Crystal, Space group, Case, Method, Remark, Result
LaRh, P21/m, -, PBEsol+DMFT, -, largest lasting magnetic moment of any d shell in the paramagnetic regime 0.051 μB; maximum instantaneous local moment of a d shell 1.170 μB; quasiparticle mass enhancement factor m*/mb 1.051
RhCu2, Fd-3m, -, PBEsol+DMFT, -, largest lasting magnetic moment of any d shell in the paramagnetic regime 0.304 μB; maximum instantaneous local moment of a d shell 1.228 μB; quasiparticle mass enhancement factor m*/mb 1.348
AgMnSe2, I-42d, -, PBEsol+DMFT, not the ground state, largest lasting magnetic moment of any d shell in the paramagnetic regime 4.438 μB; maximum instantaneous local moment of a d shell 4.517 μB
Mo3N, P6322, -, PBEsol+DMFT, -, largest lasting magnetic moment of any d shell in the paramagnetic regime 0.105 μB; maximum instantaneous local moment of a d shell 1.775 μB; quasiparticle mass enhancement factor m*/mb 1.138
NiPt3Co4, C222, -, PBEsol+DMFT, -, largest lasting magnetic moment of any d shell in the paramagnetic regime 1.486 μB; maximum instantaneous local moment of a d shell 1.857 μB; quasiparticle mass enhancement factor m*/mb 3.275
SrCuO2, Cmcm, -2% biaxial strain in the (010) plane, PBEsol+DMFT, -, largest lasting magnetic moment of any d shell in the paramagnetic regime 0.794 μB; maximum instantaneous local moment of a d shell 0.921 μB
VAu2, I4/mmm, -, PBEsol+DMFT, not the ground state, largest lasting magnetic moment of any d shell in the paramagnetic regime 2.524 μB; maximum instantaneous local moment of a d shell 2.914 μB
L12 FePd3, Pm-3m, "+4.5% biaxial strain in the (110) plane, other dimensions held", PBEsol+DMFT, -, largest lasting magnetic moment of any d shell in the paramagnetic regime 3.076 μB; maximum instantaneous local moment of a d shell 3.163 μB
MoAu2Ag, P4/mmm, -, PBEsol+DMFT, -, largest lasting magnetic moment of any d shell in the paramagnetic regime 0.182 μB; maximum instantaneous local moment of a d shell 1.816 μB; quasiparticle mass enhancement factor m*/mb 1.121
molybdenum monoarsenide, P-6m2, -2% uniaxial strain along [0001], PBEsol+DMFT, -, largest lasting magnetic moment of any d shell in the paramagnetic regime 0.075 μB; maximum instantaneous local moment of a d shell 1.746 μB; quasiparticle mass enhancement factor m*/mb 1.115
V2NSb, P63/mmc, -, PBEsol+DMFT, -, largest lasting magnetic moment of any d shell in the paramagnetic regime 0.337 μB; maximum instantaneous local moment of a d shell 1.834 μB; quasiparticle mass enhancement factor m*/mb 1.383
CaNi3ZnAl, P2/m, -1.5% uniaxial strain along [100], PBEsol+DMFT, -, largest lasting magnetic moment of any d shell in the paramagnetic regime 0.081 μB; maximum instantaneous local moment of a d shell 0.962 μB; quasiparticle mass enhancement factor m*/mb 1.280
B11 TiAg, P4/nmm, +0.8% uniaxial strain along [110], PBEsol+DMFT, -, largest lasting magnetic moment of any d shell in the paramagnetic regime 0.071 μB; maximum instantaneous local moment of a d shell 1.673 μB; quasiparticle mass enhancement factor m*/mb 1.130
MnNi5P, P4/mmm, -, PBEsol+DMFT, -, largest lasting magnetic moment of any d shell in the paramagnetic regime 3.584 μB; maximum instantaneous local moment of a d shell 3.735 μB
Fe4Al3, I4/mmm, "+4.5% uniaxial strain along [001], other dimensions held", PBEsol+DMFT, -, largest lasting magnetic moment of any d shell in the paramagnetic regime 1.619 μB; maximum instantaneous local moment of a d shell 2.250 μB; quasiparticle mass enhancement factor m*/mb 3.930
TaRuIrAl, Pmmm, -, PBEsol+DMFT, -, largest lasting magnetic moment of any d shell in the paramagnetic regime 0.024 μB; maximum instantaneous local moment of a d shell 1.448 μB; quasiparticle mass enhancement factor m*/mb 1.042
defect chalcopyrite cobalt thiogallate, -, -, PBEsol+DMFT, -, largest lasting magnetic moment of any d shell in the paramagnetic regime 2.777 μB; maximum instantaneous local moment of a d shell 2.828 μB
RuIr, P4/nmm, -, PBEsol+DMFT, -, largest lasting magnetic moment of any d shell in the paramagnetic regime 0.121 μB; maximum instantaneous local moment of a d shell 1.588 μB; quasiparticle mass enhancement factor m*/mb 1.112
MgYScNi2, I-4m2, -, PBEsol+DMFT, -, largest lasting magnetic moment of any d shell in the paramagnetic regime 0.038 μB; maximum instantaneous local moment of a d shell 0.977 μB; quasiparticle mass enhancement factor m*/mb 1.082
ordered Al0.5In0.5Ni, P63/mmc, -, PBEsol+DMFT, -, largest lasting magnetic moment of any d shell in the paramagnetic regime 0.040 μB; maximum instantaneous local moment of a d shell 0.950 μB; quasiparticle mass enhancement factor m*/mb 1.218
molybdenum phosphide, P-6m2, +3.6% shear strain between [11-20] and [0001], PBEsol+DMFT, -, largest lasting magnetic moment of any d shell in the paramagnetic regime 0.081 μB; maximum instantaneous local moment of a d shell 1.716 μB; quasiparticle mass enhancement factor m*/mb 1.090
WNi3Zn2, P4/mmm, -, PBEsol+DMFT, -, largest lasting magnetic moment of any d shell in the paramagnetic regime 0.064 μB; maximum instantaneous local moment of a d shell 0.994 μB; quasiparticle mass enhancement factor m*/mb 1.206
NiAu2Ag, Cm, -, PBEsol+DMFT, -, largest lasting magnetic moment of any d shell in the paramagnetic regime 0.515 μB; maximum instantaneous local moment of a d shell 1.010 μB; quasiparticle mass enhancement factor m*/mb 2.592
thallium cobalt trichloride, P63/mmc, -, PBEsol+DMFT, -, largest lasting magnetic moment of any d shell in the paramagnetic regime 2.839 μB; maximum instantaneous local moment of a d shell 2.869 μB
Sr2Ni2OSe2F2, I4/mmm, at 12 GPa, PBEsol+DMFT, -, largest lasting magnetic moment of any d shell in the paramagnetic regime 1.772 μB; maximum instantaneous local moment of a d shell 1.841 μB
La2PtNiZn4, Amm2, -, PBEsol+DMFT, -, largest lasting magnetic moment of any d shell in the paramagnetic regime 0.032 μB; maximum instantaneous local moment of a d shell 0.929 μB; quasiparticle mass enhancement factor m*/mb 1.041
Ba4CuPdO6, C2/m, -, PBEsol+DMFT, -, largest lasting magnetic moment of any d shell in the paramagnetic regime 0.730 μB; maximum instantaneous local moment of a d shell 0.899 μB
Co2Ge2STe3, R3m, -, PBEsol+DMFT, -, largest lasting magnetic moment of any d shell in the paramagnetic regime 0.409 μB; maximum instantaneous local moment of a d shell 1.449 μB; quasiparticle mass enhancement factor m*/mb 1.408
MnP-type nickel monosilicide, -, +1.5% biaxial strain in the (001) plane, PBEsol+DMFT, -, largest lasting magnetic moment of any d shell in the paramagnetic regime 0.011 μB; maximum instantaneous local moment of a d shell 0.975 μB; quasiparticle mass enhancement factor m*/mb 1.110
WRu3N4, Pmm2, -, PBEsol+DMFT, -, largest lasting magnetic moment of any d shell in the paramagnetic regime 0.183 μB; maximum instantaneous local moment of a d shell 1.595 μB; quasiparticle mass enhancement factor m*/mb 1.185
corundum vanadium sesquioxide, -, "-3% biaxial strain in the (10-10) plane, other dimensions held", PBEsol+DMFT, -, largest lasting magnetic moment of any d shell in the paramagnetic regime 0.916 μB; maximum instantaneous local moment of a d shell 1.825 μB; quasiparticle mass enhancement factor m*/mb 2.629
NbGeAs, I4mm, -, PBEsol+DMFT, -, largest lasting magnetic moment of any d shell in the paramagnetic regime 0.074 μB; maximum instantaneous local moment of a d shell 1.727 μB; quasiparticle mass enhancement factor m*/mb 1.068